Computed values

With r²SCAN+rVV10, we obtain for ZrPdSe2S2 (R-3m) (spin polarization neglected) a shear modulus G of 18.1 GPa and a modulus of elasticity of 46.4 GPa. Calculations on AuNa3Te2 (Ibam) with r²SCAN+rVV10 yield a shear modulus G of 7.3 GPa and a modulus of elasticity of 19.5 GPa. With r²SCAN, we obtain for Sn2PoTe (P4/mmm) a shear modulus G of 29 GPa and a modulus of elasticity of 71 GPa. With r²SCAN, we obtain for TaLi3S4 (I-42m) a shear modulus G of 13.2 GPa and a modulus of elasticity of 34.7 GPa. With r²SCAN, we obtain for LuSF (P4/nmm) a shear modulus G of 65 GPa and a modulus of elasticity of 165 GPa. With r²SCAN, we obtain for Ni4Ta4GeSi3 (Pm) a shear modulus G of 103 GPa and a modulus of elasticity of 269 GPa. With r²SCAN, we obtain for ordered Sn0.5Ge0.5Te (P4/mmm) a shear modulus G of 36 GPa and a modulus of elasticity of 86 GPa. With r²SCAN, we obtain for Zr3NaN4 (Pm-3m) a shear modulus G of 170.7 GPa and a modulus of elasticity of 411 GPa. With GGA-PBEsol, we obtain for PtRhMg2 (Fm-3m) a shear modulus G of 67 GPa and a modulus of elasticity of 171 GPa. In experiments on GaP (F-43m), the shear modulus is 56.5 GPa and the Young's modulus is 139 GPa (polycrystal, 298 K). Calculations on zinc-blende GaP (F-43m) with r²SCAN yield a shear modulus G of 58 GPa and a modulus of elasticity of 142 GPa. Calculations on Ba2Ge5Si3O18 (P-6) with r²SCAN+rVV10 yield a shear modulus G of 61 GPa and a modulus of elasticity of 157 GPa. Calculations on β-ZrSi (Cmcm) with r²SCAN yield a shear modulus G of 98.2 GPa and a modulus of elasticity of 242 GPa.